Q: What does LDA give for a (001) slab of diiron silicide (Fe2Si) (I4/mmm) (4.4 Å thin film) (remark: doubtful: it includes the strain energy of another functional's geometry)?
A: The surface energy is 3.70 J/m2.

Q: What does PBEsol give for the (101) surface of Hf2Ge (I4/mcm) (4.1 Å film)?
A: The surface energy is 2.14 J/m2.

Task: estimate the r2SCAN result for the (010) surface of YbBiSb (Amm2) (9.1 Å film) (remark: doubtful: it includes the strain energy of another functional's geometry).
Answer: surface energy 0.77 J/m2

Task: estimate the PET-OMat-S (machine-learned potential) result for the IrPdSi2(100) surface (Pmn21) (8.7 Å thin film).
Answer: surface energy 1.67 J/m2

Q: What does SevenNet-0 (machine-learned potential) give for the TaW2N3(10-10) surface (P-62c) (8.7 Å thin film)?
A: The surface energy is 1.34 J/m2.

Task: estimate the PET-OMat-S (machine-learned potential) result for the In3P2As(100) surface (Imm2) (6.3 Å thin film).
Answer: surface energy 0.56 J/m2

Task: estimate the ADP (force field) result for the Ta3Cu(111) surface (Pm-3m) (4.6 Å thin film).
Answer: surface energy 2.23 J/m2

Q: What does MACE-MPA-0 (machine-learned potential) give for the BeZnO2(11-20) surface (P3m1) (8.9 Å thin film)?
A: The surface energy is 0.53 J/m2.

Q: What does PET-OMat-S (machine-learned potential) give for the WPSb(010) surface (Cmc21) (18.1 Å thin film)?
A: The surface energy is 0.86 J/m2.

Q: What does PW91 give for the (100) surface of orthorhombic PtSi (Pnma) (11.1 Å film) (remark: doubtful: it includes the strain energy of another functional's geometry)?
A: The surface energy is 1.38 J/m2.

Task: estimate the PET-MAD-S 1.6 (machine-learned potential) result for a (100) slab of low cristobalite (silicon(IV) oxide) (7.5 Å thin film).
Answer: surface energy 0.62 J/m2
Measurements on SiO2 (phase not stated) find a mean surface energy of 0.307 J/m² (silica).

Q: What does PBE give for the TiPtSi2(010) surface (Pmn21) (11.3 Å thin film)?
A: The surface energy is 1.49 J/m2.

Task: estimate the PET-OMAD-S (machine-learned potential) result for the PtNiGe2(100) surface (Pmn21) (7.2 Å thin film).
Answer: surface energy 1.47 J/m2

Task: estimate the PBE result for the TiTa2(0001) surface (P-3m1) (11.3 Å thin film) (remark: doubtful: it includes the strain energy of another functional's geometry).
Answer: surface energy 2.66 J/m2

Task: estimate the r²SCAN+rVV10 result for the (100) surface of Ga4AlPAs4 (I-4m2) (8.0 Å film) (remark: doubtful: it includes the strain energy of another functional's geometry).
Answer: surface energy 0.90 J/m2

Task: estimate the WC result for the t-tellurium(0001) surface (6.0 Å thin film).
Answer: surface energy 0.22 J/m2